DFT results

MgMnSe2 (Cm) / PET-OMat-S (machine-learned potential) (remark: not the ground state) / average volume per atom 26.3 Å^3/atom
NbWV2Si4 (Pmm2), on the lattice of NbWTi2Si4 / HISS / average DOS within approximately ±0.2 eV of the Fermi level 0.367 states/eV per atom
Ca2CdSe3 (Immm) / SevenNet-l3i5 (machine-learned potential) / E_form -1.30 eV/atom
CoGe2 (Cmce) / DFT-LDA / average volume per atom 13.7 Å^3/atom
Ti5MoN6 (P-62m), on the lattice of W5MoN6 / BEEF-vdW / average DOS within approximately ±0.4 eV of the Fermi level 0.452 states/eV per atom / spin polarization P close to the Fermi level 5.21 % / largest single-site spin moment (m_max) 0.684 μ_B
B33 NiTi, -1.5% biaxial strain in the (001) plane / DFT-LDA / calculated bandgap energy 0.00 eV [experiment: unstrained NiTi (austenite, Pm-3m): band gap 0 eV (metallic, no gap)]
ordered Mg0.4Cd0.2Zn0.4Se (R3m), +1.5% biaxial strain in the (0001) plane / r²SCAN / ε_⊥ (normal to the (0001) plane) -1.069 %
MoPd (Pmma) / r²SCAN / resistivity ρ at 300 K 20.5 micro-ohm cm
Ba2SF2 (P-3m1) / AM05 / CBM effective mass 0.77 m_0
Ta2Ge (I4/mcm) / r2SCAN+rVV10 / average volume per atom 16.7 Å^3/atom
SrAgO2 (P4/mmm) / r²SCAN / minimum optical phonon frequency ω_min at the Γ point (imaginary modes negative) 98.25 cm-1
TiTa2Al4 (I4/mmm) / GGA-PBEsol / minimum optical phonon frequency ω_min at the Γ point (imaginary modes negative) 115.6 cm-1